amorphous In-Ga-Zn-O (In:Ga:Zn = 3:2:1), O atom (neighbours Ga at 1.90 Å (which has 5 O), Zn at 1.99 Å (5 O), In at 2.10 Å (6 O); 2.47 Å from the defect) at an O vacancy (charge 0; the missing O was bonded to 1 In and 2 Ga; nearest metals Ga at 1.5 Å, Ga at 1.7 Å, In at 2.7 Å, Ga at 3.3 Å and Zn at 3.6 Å) by r2SCAN (remark: such values missed their lab check; a learned potential made the glass) => ¹⁷O NMR quadrupolar coupling parameter C_Q 5.32 MHz, asymmetry η_Q of the quadrupole coupling tensor 0.09
interstitial In atom in the vicinity of the a-Al₂O₃/a-InGaZn₄O₇ interface, 4.6 Å into the amorphous Al2O3 from interface 1, bonded to 5 O at charge +3, bonded to 1 Al + 3 O at charge +1 by HISS (remark: one site in one model; shallow levels aren't counted; includes a wider rearrangement of the stack) => stable charge state q for any E_F in the a-InGaZn₄O₇ gap 3 e
first-order saddle point for N diffusion into the stepped Ir(211) surface, adsorbed N at 5.5 nm⁻² (4/cell), least-bound atom only, rest left on the surface, connecting its best site in the top 2.15 Å with its best site 2.15–4.3 Å into the slab by rev-vdW-DF2 => z(N) − z(top atoms of clean surface) -3.00 Å, closest nitrogen–iridium contact distance 1.85 Å, shortest distance from this nitrogen atom to another nitrogen atom of the layer 4.49 Å, N Bader charge -0.79 e
elementary step COOH* + * → CO₂* + H* on NiAl(100) with Al termination by rev-vdW-DF2 (remark: not checked against measurements) => Δ_rE for separately adsorbed species -1.02 eV